Simulation summary

compound & space group & system & theory & remark & calculated energy band gap [eV] \\
\hline
MgCdHg$_8$S$_8$Se$_2$ & C2 & - & r2SCAN meta-GGA & doubtful: the gap is so narrow that the bands may be crossed or inverted & 0.10 \\
RuPt$_5$ (110) surface & P4/mmm & 7.7 Å film & v2-sregTM & - & 0.00 \\
KRhF$_6$ & R$\bar{3}$ & - & GGA-PBEsol & - & 0.00 \\
Ba$_5$BiSbO$_2$ & Cm & - & PBEsol+D3 & - & 1.05 \\